DFT results

When monoclinic TaSeS in Pm, no. 6 is calculated with vdW-DF-cx (remark: doubtful: it includes the strain energy of another functional's geometry), the energy of mixing from TaSe2 and TaS2 in the R3m structure is -2.322 meV/atom.